First-principles data

r²SCAN-L predicts that Sb-site Bi in LaYSbTe [R3m] (1-in-7 replacement) (remark: doubtful: it includes the strain energy of another functional's geometry) has a substitutional energy of 0.68 eV.
DD-PBE0 gives Hf<sub>2</sub>Sn<sub>2</sub>S<sub>3</sub>Se<sub>5</sub> [P3m1] a calculated maximum gap around the Fermi energy of 1.083 eV and a calculated highest occupied to lowest unoccupied eigenvalue gap of 1.083 eV.
PBEsol+DMFT gives Co<sub>5</sub>NiCu<sub>4</sub> [P3m1] a largest lasting magnetic moment of any d shell in the paramagnetic regime of 0.989 μ_B and a largest instantaneous d-shell moment m<sub>inst</sub> of 1.638 μ_B.
r²SCAN+rVV10 predicts that Rb<sub>2</sub>ZrCl<sub>2</sub>I<sub>4</sub> [C2/m] has an atomic volume of 36.8 Å³ per atom.